Calculated properties

amorphous In-Ga-Zn oxide (In:Ga:Zn = 2:1:1), O atom (bonded to 4 In; 3.99 Å from the defect) at an O vacancy (charge 0; the missing O was bonded to 3 In and 1 Zn; nearest metals Zn at 1.7 Å, In at 2.1 Å, In at 2.1 Å, In at 2.6 Å and In at 3.5 Å) by DFT-r2SCAN (remark: such values missed their lab check; a learned potential made the glass) -> ¹⁷O QCC (C_Q) 3.10 MHz, quadrupolar asymmetry parameter η_Q 0.56
cyclo[CH(Si)CHCHCHCH] adsorbate on the Si-terminated PtSi(011) facet (axes b < a < c) by r²SCAN+rVV10//rev-vdW-DF2 (remark: the same calculation in rev-vdW-DF2 missed its lab check) -> formation energy relative to SiH4(g), CH4(g) and H2(g) 5.14 eV
antipolar orthorhombic (Pbca) HfO2 with Ca on 3.12% of cation sites, compensating vacancies on 1.56% and uncompensated vacancies on 1.56% of O sites, zero pressure, one Hf31CaO62 SQS by DFT-PBEsol (remark: not checked against measurements) -> energy relative to the polar orthorhombic Pca2_1 phase -13.6 meV per formula unit
gaseous SO2Cl⁺, singlet, cation of: chlorodioxosulfur by ωB97X-D3(BJ) -> ω_harm (mode 1 of 6, numbered by increasing wavenumber) 338 cm⁻¹, ω_harm (mode 2 of 6, numbered by increasing wavenumber) 413 cm⁻¹, ω_harm (mode 3 of 6, numbered by increasing wavenumber) 444 cm⁻¹, ω_harm (mode 4 of 6, numbered by increasing wavenumber) 652 cm⁻¹, ω_harm (mode 5 of 6, numbered by increasing wavenumber) 1276 cm⁻¹, ω_harm (mode 6 of 6, numbered by increasing wavenumber) 1592 cm⁻¹
bixbyite indium oxide, silicon atom occupying an indium lattice site complexed with interstitial oxygen, charge -1, on the In site with 6 O at 2.13 to 2.23 Å, atom: Si with 4 O at 1.63 to 1.67 Å, part of the defect by r²SCAN ΔSCF (remark: such values missed their lab check; the frozen core may make Si's shifts 10 to 20% too large) -> Si 2p core-level binding energy shift relative to substitutional Si on the In site in charge state +1 -1.38 eV, initial-state Si 2p binding-energy shift with respect to the Si_In defect with charge +1 -1.77 eV, final-state contribution to the Si 2p core-level shift relative to Si on the In site in charge state +1 0.39 eV
Ir(EtCp)(CO)2 adsorbed on Ir(111) by optB88-vdW//rev-vdW-DF2 (remark: the same calculation in rev-vdW-DF2 missed its lab check) -> ΔE_ads (negative for stable adsorption) -3.58 eV, formation energy taking Ir(s), CH4(g), H2O(g) and H2(g) as the reference states 7.62 eV
hydroxylated m-ZrO2(-111) with 4.5 bridging OH/nm², reaction OH* + EtOH → OEt* + H2O (EtOH = ethanol), 10 Pa gas pressure, 1.33 nm² cell by transition-state theory on r²SCAN+rVV10 (remark: this method missed its lab check on sticking probabilities; an upper limit; includes a rearrangement of the surface; no saddle was found) -> log10 of net reaction events per site per second at 150 °C, disregarding competing reactions 4.5, log10 of net reaction events per site per second at 250 °C, disregarding competing reactions 4.5, log10 of net reaction events per site per second at 350 °C, disregarding competing reactions 4.4, log10 of net reaction events per site per second at 450 °C, disregarding competing reactions 4.3
aqueous oxidation of the Si-H bond of Si(OH)-H on an edge of a ten-atom cage cut from silicon and capped with H, as on a (100) face (a cluster model of silicon) by H2O2, explicit solvation by 3 extra waters, 1 molar etchant, oxidation in more than one elementary step by r²SCAN-D4/SMD//B3LYP-D4 (remark: this method missed its lab check) -> Gibbs free energy of the reactant complex relative to the separated reactants at 25 °C 15.8 kJ mol⁻¹, free energy ΔG of the reaction intermediate referenced to infinitely separated reactants (adduct, 25 °C) 60.6 kJ mol⁻¹, ΔG‡ of TS2 for H transfer with O–H formation, Si–H cleavage and O–O cleavage at 25 °C, measured from the separated reactants 67.3 kJ mol⁻¹, free energy of the product complex with respect to the isolated reactants at 25 °C -421.6 kJ mol⁻¹